When the (10-10) surface of LiC6 (P6/mmm) (11.2 Å film) is calculated with PBE, the density of states within about 0.2 eV of the Fermi level is 0.282 states/eV per atom.
When an arsenic substitutional on germanium (As_Ge) (site 3 of 5) in SiGe (R3m) (1 out of 20) is calculated with PBEsol, the lattice constant a is 3.937 Å, the lattice constant c is 47.83 Å, the mean distance from the doped site to its 4 nearest neighbours is 2.437 Å and the change in volume per atom is -0.216 %.
When PbAs₂O₆ (P3̄1m) is calculated with MACE-MPA-0 (machine-learned potential), the volume is 13.3 Å³/atom.
When the (001) surface of Zr2N2O (Pnma) (4.2 Å film) is calculated with PBEsol, the ionization energy is 4.33 eV.